compound & system & functional & shortest nonbonded C···C distance between adsorbate and surface [Å] \\
\hline
pyridine adsorbed on graphite(0001) & adsorbed as the whole molecule, 0.77 per square nanometre & r²SCAN+rVV10 & 3.27 \\